DFT results

[r2SCAN ΔSCF on r2SCAN+rVV10 geometries] silanol-terminated SiO2 (α-cristobalite, (101) face) with 4.9 single ≡Si–OH sites per nm², C atom (in a molecule with no bond to the surface; bonded to 2 H, O and C; one of 2 alike) of intact adsorbed ethylene glycol, at a coverage of 0.61/nm² (remark: its lab check passed, but had no case like this): core-level C 1s binding energy (from the vacuum level of the adsorbate-free surface, calibrated to one measured line) = 292.55 eV
[PBEsol ΔSCF on r2SCAN+rVV10 geometries] hydroxylated monoclinic HfO2(-111), with 2.3 terminal OH, 2.3 bridging OH and 2.3 H2O per nm², C atom (bonded to 2 H, O and C) of intact adsorbed EtOH, coverage 0.76 per nm² (remark: its lab check passed, but had no case like this): core-level C 1s binding energy (from the vacuum level of the adsorbate-free surface, calibrated to one measured line) = 291.88 eV
[r2SCAN ΔSCF on r2SCAN+rVV10 geometries] amorphous Al2O3 with 7.2 OH per nm², C atom (in a molecule with no bond to the surface; bonded to O and Ru; one of 3 alike) of intact adsorbed tricarbonyl(1,3-cyclohexadiene)ruthenium, coverage 0.90 per nm² (remark: its lab check passed, but had no case like this; one small patch, and a learned potential made the glass; the surface is metastable, as it has a lower form): core-level C 1s binding energy (from the vacuum level of the adsorbate-free surface, calibrated to one measured line) = 292.82 eV